First-principles data

Crystal, Space group, Case, Theory, Remark, Energy of substitution [eV]
Lu2TaNbO8, P2, "N substituting for O (site 1 of 4), 1 in 16", r²SCAN, -, 5.32
SnGe3, "Fmm2, No. 42", "As-for-Sn substitution, on 1 of 8 sublattice sites", GGA-PBEsol, -, 0.30
Hg5CdTe6, "P1, No. 1", "Al-for-Hg substitution (site 2 of 5), on 1 of 10 sublattice sites", GGA-PBEsol, -, -0.08
4H-ZnS, "P63mc, No. 186", "Au-for-Zn substitution (site 1 of 2), on 1 of 16 sublattice sites", GGA-PBE, -, 2.64
Mo2S2SeTe, "P3m1, No. 156", "I-for-Te substitution, on 1 of 4 sublattice sites", r2SCAN+D3(BJ), -, 1.02
Al4InAs4Sb, "Imm2, No. 44", "Ga-for-Al substitution (site 2 of 4), on 1 of 12 sublattice sites", PET-OMAD-S (machine-learned potential), -, 0.13
W3TaSe4Te4, "P3m1, No. 156", "Br-for-Te substitution (site 2 of 4), on 1 of 12 sublattice sites", PET-OMat-S (machine-learned potential), doubtful: it includes the strain energy of another functional's geometry, 0.40
Ti4HfN5, "R-3m, No. 166", "W-for-Hf substitution, on 1 of 4 sublattice sites", r²SCAN, doubtful, 3.38
MoW3S8, "Pmm2, No. 25", "Fe-for-W substitution (site 2 of 3), on 1 of 6 sublattice sites", GGA-PBEsol, doubtful: it includes the strain energy of another functional's geometry, 2.84
ZnMgSSe, "P3m1, No. 156", "Te-for-Se substitution, on 1 of 9 sublattice sites", r²SCAN, doubtful: it includes the strain energy of another functional's geometry, 0.78
Mo3W2Si3, "C2/c, No. 15", "Bi-for-Si substitution (next to 4 Mo, 2 Si and 4 W), on 1 of 12 sublattice sites", GGA-PBEsol, -, 5.64
Ti4C3, "R-3m, No. 166", "Hg-for-Ti substitution (site 2 of 2), on 1 of 16 sublattice sites", PET-MAD-S 1.6 (machine-learned potential), -, 3.58